First-principles data

melt-quenched amorphous Zr33.33O66.67, S substitutional on Zr, mean over sites; DFT-HSE06 (remark: this method failed its lab check; a learned potential made the glass); charge-state transition level (+/2+) referenced to the VBM: 4.03 eV; charge-state transition level (+/2+) under the CBM: 1.18 eV; charge-state transition level (0/+) referenced to the VBM: 1.21 eV; charge-state transition level (0/+) under the CBM: 4.00 eV; charge-state transition level (-/0) referenced to the VBM: 3.90 eV; charge-state transition level (-/0) under the CBM: 1.31 eV
melt-quenched amorphous Sb19Ge18Se45Te18; r2SCAN+rVV10 (remark: a learned potential made the glass; this method failed its lab check; its conductivities tend to be low); κ_AF(600 K): 0.140 W/m-K